When KCuC2 [P4/mmm] is calculated with SCAN, the formation energy from the elements is 0.20 eV atom⁻¹.

We ran r2SCAN meta-GGA on ScYAl2N4 [#10] (remark: without LO-TO splitting) and found that its highest optical phonon frequency at Γ is 697 1/cm.

When V3Cr7W2 [#71] is calculated with r2SCAN meta-GGA, the Cr–neighbour distance averaged over the 8 closest atoms is 2.532 Å.

We ran MVS on MnHfF6 [#148] and found that its highest spin moment of any atom is 4.649 μB.